According to MEAM (force field), the (110) face of beta-NiMn (12.2 Å thin film) has a surface energy of 1.04 J/m2.